DFT results

r2SCAN run on monoclinic hafnium(IV) oxide (space group P2_1/c), carbon dopant on an oxygen site adjacent to the copper interstitial, charge 0, at a 4-fold site of O, C1 symmetry, atom: the defect's C, with 1 Cu, 4 Hf and 4 O as neighbours finished: single-atom (Einstein) wavenumber (stiffest axis, with all other atoms held) = 776 cm-1, single-atom (Einstein) wavenumber (middle axis, with all other atoms held) = 657 cm-1, single-atom (Einstein) wavenumber (softest axis, with all other atoms held) = 522 cm-1
PBEsol ΔSCF on HSE06 geometries run on orthorhombic HfO2(100) on amorphous Al2O3, O atom (bonded to 3 Al at 1.76 to 1.87 Å; 4.9 Å into the amorphous Al2O3 from the interface) in a stack (remark: atoms' shifts narrowly missed their lab check; one small model of the interface; the band offset between the layers probably has the wrong sign) finished: core-level O 1s binding-energy shift (relative to the mean line inside the orthorhombic HfO2) = 0.28 eV, initial-state part of the O 1s shift (relative to the mean line inside the orthorhombic HfO2) = -0.80 eV, final-state (screening) part of the O 1s shift (relative to the mean line inside the orthorhombic HfO2) = 1.08 eV
ωB97M-V//ωB97X-D3(BJ) run on gas-phase dissociative electron attachment e⁻ + RuMeF → RuMe + F⁻ (remark: not checked against measurements) finished: thermochemical threshold energy at 0 K = 1.21 eV
r2SCAN+rVV10 run on 10-cation-layer free-standing (11-20) slab of hexagonal wurtzite GaN (P63mc), HF coverage of 1 per 29 Å² on each side (remark: not checked against measurements; sensitive to the arrangement of H) finished: magnitude of the difference between its faces' vacuum levels = 0.00 eV, change in ionisation energy from the bare film (from the bulk band edge, mean of both faces) = 0.94 eV
RPBE run on the W adatom on Si/W-terminated W5Si3-type W5Si3(101), ideal cut (remark: the same calculation in r2SCAN missed its lab check on pure metals' adatoms; its lowest form is W on Si's site plus Si adatom; a lower path may exist; uses lower magnetic states in which it wasn't relaxed; another, rearranged cut of this plane is lower; this ideal face wouldn't be stable in equilibrium; the path runs obliquely to this direction) finished: migration barrier (along [-1-11]) = 1.91 eV, activation energy of diffusion, formation plus migration (along [-1-11], stoichiometric crystal at 300 °C) = 2.65 eV, migration barrier counted from the lowest metastable state on its path (along [-1-11]) = 1.84 eV, saddle-point energy relative to the unreconstructed defect (along [-1-11]) = 1.84 eV, migration barrier (across [-1-11]) = 1.92 eV, activation energy of diffusion, formation plus migration (across [-1-11], stoichiometric crystal at 300 °C) = 2.66 eV
ωB97M-V//PBE0-D3(BJ) run on gaseous PbI3 finished: ground-state spin multiplicity = 2
LAK on r2SCAN geometries run on a-In–Ga–Zn–O with cation ratio In:Ga:Zn = 4:1:1, O atom (bonded to 2 In and 1 Ga; 2.55 Å from the defect) at an O vacancy holding two H (charge 0; as two H on metals; the missing O was bonded to 3 In and 1 Ga; nearest metals In at 2.2 Å, In at 2.2 Å, In at 2.2 Å, Ga at 2.3 Å and In at 3.1 Å) (remark: such values missed their lab check; a learned potential made the glass) finished: quadrupole coupling C_Q of ¹⁷O = 5.15 MHz
rev-vdW-DF2 run on substitutional As at a site 2.4 Å below the Al(111) surface (remark: this method missed its lab check on pure metals) finished: substitution energy (As taken from gaseous AsH3 minus 3/2 H2, Al returned to solid Al) = -0.47 eV, segregation energy (from the like site 4.7 Å deep, negative if this site is favored) = -0.07 eV
r2SCAN run on a-In–Ga–Zn–O with cation ratio In:Ga:Zn = 1:1:2, O atom (bonded to 1 In, 1 Ga and 2 Zn; 3.12 Å from the defect) at interstitial H (charge +1; as a hydroxyl; nearest metals Zn at 2.6 Å, In at 2.6 Å, In at 2.8 Å, Zn at 2.8 Å and Ga at 3.0 Å) (remark: not checked against measurements; a learned potential made the glass; without the cell's charged background, about 0.2 eV higher per unit of positive charge; with the core hole its sign may differ) finished: initial-state O 1s binding-energy shift (relative to its element's mean in the defect-free film) = 0.56 eV, initial-state O 1s binding-energy shift (relative to the same atom without the defect) = -0.12 eV
r2SCAN run on low-density a-InGaZnO4 model with ρ = 5.24 g·cm⁻³, Zn atom (neighbours O at 1.92, 1.92, 2.04 and 2.22 Å; nearest metal Zn at 2.95 Å), pristine, quenched model 2 (remark: not checked against measurements; a learned potential made the glass) finished: initial-state Zn 1s binding-energy shift (relative to its element's mean in the defect-free film) = 0.15 eV
LDA run on SrTiO3 perovskite with 2 Y on Sr sites and 1 strontium vacancy per 8 f.u., lowest arrangement found, stress-free, space group Pmm2, pseudocubic axes a ≤ b ≤ c (remark: the same calculation in PBEsol on the r2SCAN+rVV10 structure missed its lab check) finished: optical permittivity along a = 6.14, optical permittivity along b = 6.16, optical permittivity along c = 5.31
RPBE//rev-vdW-DF2 run on cyclo[C(C(C)(CH3))CHCHC(CH2)CHCH]* → cyclo[C(C(C)(CH3))CHCC(CH2)CHCH]* + H* on Ru(0001) (remark: not checked against measurements) finished: reaction energy (each species adsorbed separately) = 0.42 eV
rev-vdW-DF2 run on TaN(10-11) surface reaction CH2N* → HCN* + H* (ε phase, N-terminated slab) finished: C-H distance in the transition state (breaking bond) = 1.76 Å, magnitude of the transition state's imaginary frequency (rigid slab) = 712 cm-1, net Bader charge on the adsorbate in the transition state = -1.54 e, zero-point correction to the forward barrier = -0.15 eV
optB88-vdW//rev-vdW-DF2 run on C2H2 adsorbed on Sc/Si-terminated ScSi(010) (axes c < a < b) (remark: the same calculation in rev-vdW-DF2 missed its lab check on binding energies; the program warned about an electronic state) finished: harmonic free energy of adsorption at 10 Pa (200 °C) = -0.80 eV, harmonic free energy of adsorption at 10 Pa (300 °C) = -0.54 eV, harmonic free energy of adsorption at 10 Pa (400 °C) = -0.28 eV
HSE06 on r2SCAN geometries run on GaAs (space group F-43m), Ga on As's site at the As core of the 30° Shockley partial, Burgers vector 1/6⟨112⟩, line along ⟨110⟩, glide plane (111), core structure: glide set, with its core atoms paired along the line, one defect per 16.0 Å of line (remark: the same calculation in r2SCAN missed its lab check in Si; includes the potential of a charged line, which depends on the cell) finished: binding energy to the dislocation (positive if they attract, charge -1) = 1.26 eV, binding energy to the dislocation (positive if they attract, charge -2) = 1.27 eV
rev-vdW-DF2 run on the reaction Mo(cyclo[CCHCHCHCHCH])* → Mo* + cyclo[CCHCHCHCHCH]* on Si-terminated hexagonal MoSi2(10-11) (remark: this method missed its lab check; the saddle has no imaginary mode on a rigid slab) finished: activation barrier from the adsorbed reactant = 1.83 eV
B2GP-PLYP-D3(BJ)//ωB97X-D3(BJ) run on H⁻ production by DEA to gas-phase HfH2F2 with HfHF2 as the neutral fragment (remark: not checked against measurements) finished: thermochemical threshold energy at 0 K = 2.85 eV
ωB97M-V//ωB97X-D3(BJ) run on splitting of a free IrO2(OH)2 molecule into neutral IrO(OH)2 and O fragments (remark: not checked against measurements) finished: bond dissociation energy at 0 K = 2.94 eV
LC-ωPBE-D3(BJ)/SMD//B3LYP-D4 run on the aqueous cleavage of the Ge-H bond of GeH2(GeH3)-H (a cluster model of germanium) by OH⁻, 3 further explicit waters, etchant at 1 mol/L, direct path with no adduct (remark: this method missed its lab check) finished: Gibbs energy of the reactant complex relative to the separated reactants (25 °C) = 29.6 kJ/mol, Gibbs energy of the intermediate relative to the separated reactants (with the bond broken and a new group on the center, 25 °C) = 120.5 kJ/mol, Gibbs energy of the second transition state relative to the separated reactants (H transfer, 25 °C) = 128.3 kJ/mol, Gibbs energy of the product complex relative to the separated reactants (25 °C) = 21.4 kJ/mol
PBEsol run on 3C-carborundum (space group F-43m), zirconium dopant on a carbon site, neutral, Zr relaxed off-center, resembling a vacancy-interstitial pair (remark: from a small supercell, whose images affect the defect strongly) finished: on-site force constant of Zr (softest direction) = 14.1 eV/Å², on-site force constant of Zr (intermediate direction) = 30.8 eV/Å², on-site force constant of Zr (stiffest direction) = 30.8 eV/Å²
B3LYP-D4/C-PCM with no outer waters run on aqueous [Ru(NH3)4(OH)(H2O)]²⁺ ion, S = 1/2 state in an octahedral environment finished: shortest bond length from Ru to ammonia = 2.084 Å, longest bond length from Ru to ammonia = 2.145 Å, bond length from Ru to hydroxide = 1.952 Å, bond length from Ru to water = 2.165 Å
HSE06 run on α-quartz SiO2 (space group P3221), C on O's site next to Ga on Si's site, charge -1, spin 1, about C1 symmetry, nucleus: O with 1 Si at 1.57 Å and 1 Ga at 1.82 Å, 2.97 Å from the atom with the most spin finished: principal ¹⁷O hyperfine value (smallest in size) = -9.41 MHz, principal ¹⁷O hyperfine value (middle in size) = -9.89 MHz, principal ¹⁷O hyperfine value (largest in size) = -14.3 MHz, core-polarization part of the isotropic ¹⁷O hyperfine coupling = 1.07 MHz
PBEsol run on antipolar orthorhombic (Pbca) ZrO2, clamped to the polar phase's (001) plane at +1% biaxial strain, in its own lowest orientation (remark: not checked against measurements) finished: energy relative to the polar Pca21 film = -13.4 meV per formula unit
LDA run on antiparallel bilayer of ZrSe2 on GaSe midway between AbbA BaC and AbbA CbA stacking, stacking written from the bottom layer up, anion sites capitalized, lattice mismatch fully accommodated by strain (remark: not checked against measurements) finished: energy relative to AbbA BaC stacking = 0.95 meV per unit cell, interlayer spacing between the facing atomic planes = 3.088 Å, electrostatic potential step (vacuum above minus below) = -132.5 mV